First-principles data

Task: estimate the r2SCAN with spin–orbit coupling result for conduction electrons in ordered Bi2Te2.5Se0.5 (C2/m) (remark: The undoped crystal's own electrons and holes change the coefficient by 10 μV/K or more up to 10²⁰ per cm³ at 300 K, up to 10²⁰ at 600 K and up to 10²¹ at 900 K, and the second set's often at heavier doping and lower temperature too. Those values hang on the overlap, and on giving electrons and holes the same relaxation time. r2SCAN can close a real gap. HSE06 gives these bands no gap).
Answer: S (600 K, doping 1e+18 cm⁻³) -29 μV/K, S (600 K, doping 1e+19 cm⁻³) -29 μV/K, S (600 K, doping 1e+20 cm⁻³) -34 μV/K and S (600 K, doping 1e+21 cm⁻³) -53 μV/K